Compound & Symmetry & Method & Remark & Result \\
\hline
La₅ScAs₂S & Cm & DFT (r2SCAN) & - & density 5.829 g/cc; average nearest-neighbor distance ⟨d_NN⟩ 2.926 Å; lattice constant a 13.93 Å; length of lattice vector b 4.101 Å; cell parameter along the c axis 9.193 Å; lattice angle β of the conventional cell 91.63 ° \\
Ca₃ZnTa₄N₄O₈ & P4̄2m & hybrid DFT (HSE06) & - & density 7.611 g/cc; average nearest-neighbor distance ⟨d_NN⟩ 2.093 Å; lattice constant a 5.422 Å; cell parameter along the c axis 8.116 Å; Ca–neighbour distance averaged over the 8 closest atoms 2.579 Å; Zn–neighbour distance averaged over the 8 closest atoms 2.544 Å \\
Mn₄CoCu₇Al₄ & P4̄3m & DFT (PBEsol) & - & density 7.016 g/cc; average nearest-neighbor distance ⟨d_NN⟩ 2.501 Å; lattice constant a 5.816 Å; Co–neighbour distance averaged over the 8 closest atoms 2.487 Å; Cu–neighbour distance averaged over the 8 closest atoms 2.523 Å \\
Mo₂O₂I₇Cl & P1 & r2SCAN+rVV10 & - & density 5.335 g/cc; average nearest-neighbor distance ⟨d_NN⟩ 2.397 Å; lattice constant a 7.123 Å; length of lattice vector b 7.172 Å; cell parameter along the c axis 7.525 Å; average Cl nearest-neighbor distance 2.332 Å \\
AgRhAl₄Cu₄ & P4/m & DFT (PBEsol) & - & density 7.255 g/cc; average nearest-neighbor distance ⟨d_NN⟩ 2.546 Å; lattice constant a 6.601 Å; cell parameter along the c axis 3.009 Å; Rh–neighbour distance averaged over the 12 closest atoms 2.682 Å; Ag–neighbour distance averaged over the 12 closest atoms 2.764 Å \\
CrMn₂Ni₅ & I4/mmm & DFT (PBEsol) & doubtful & density 8.674 g/cc; average nearest-neighbor distance ⟨d_NN⟩ 2.469 Å; lattice constant a 4.938 Å; cell parameter along the c axis 7.151 Å; Mn–neighbour distance averaged over the 12 closest atoms 2.489 Å \\
La₂Ru₂Ga & C2/c & DFT (r2SCAN) & - & density 8.272 g/cc; average nearest-neighbor distance ⟨d_NN⟩ 2.608 Å; lattice constant a 10.11 Å; length of lattice vector b 5.906 Å; cell parameter along the c axis 7.917 Å; lattice angle β of the conventional cell 110.9 ° \\
Cs₄CdHgTe₄ & I222 & hybrid DFT (HSE06) & - & density 4.805 g/cc; average nearest-neighbor distance ⟨d_NN⟩ 3.274 Å; lattice constant a 7.559 Å; length of lattice vector b 8.002 Å; cell parameter along the c axis 15.48 Å; Cd–neighbour distance averaged over the 4 closest atoms 2.885 Å \\